DFT results

Q: What does DFT (LDA) give for HfO2 with the monoclinic P21/c structure and dual cation substitution by Y (6.25%) and Nb (6.25%) (relaxed lattice parameters and positions (zero stress), one Hf28Y2Nb2O64 SQS, no configurational averaging) (remark: not checked against measurements)?
A: The total energy relative to the ferroelectric orthorhombic phase (Pca21) is -41.6 meV per formula unit.

Q: What does DFT-r2SCAN give for an In atom (bonded to 6 O; 3.01 Å from the defect) at an O vacancy holding one H (charge +1; as H on metal; the missing O was bonded to 3 In and 1 Zn; nearest metals Zn at 1.6 Å, In at 2.1 Å, In at 2.6 Å, Zn at 3.0 Å and In at 3.0 Å) in amorphous InGaZnO_x (In/Ga/Zn molar ratio 5/1/3) (remark: not checked against measurements; a learned potential made the glass; without the cell's charged background, about 0.2 eV higher per unit of positive charge; with the core hole its sign may differ)?
A: The In 1s binding energy shift without final-state effects, relative to the In average in the defect-free film is 0.00 eV and the initial-state In 1s core-level binding energy shift relative to the same atom in the defect-free structure is -0.23 eV.

Task: estimate the r2SCAN+rVV10 result for the 180° domain wall on (11-20) in wurtzite MgSe (the armchair inversion boundary, at +3% biaxial strain across the polar axis) (remark: not checked against measurements).
Answer: γDW 71 mJ/m², domain-wall sideways-motion barrier per unit area (entire wall advancing one step) 67.4 mJ/m², field needed to eliminate the energy barrier to moving the whole wall at 0 K 14 MV/cm and polarization change from one side of the DW to the other 89.6 μC/cm²

Q: What does scalar-relativistic PBE0 give for the isolated neutral P–Sr diatomic system (zero of energy at infinitely separated atoms, lowest electronic state obtained) (remark: not checked against measurements)?
A: The interaction energy ΔE_int at 1.8 Å is 4.067 eV, the interaction energy ΔE_int at 2 Å is 0.949 eV, the interaction energy ΔE_int at 2.2 Å is -0.470 eV and the interaction energy ΔE_int at 2.4 Å is -1.073 eV.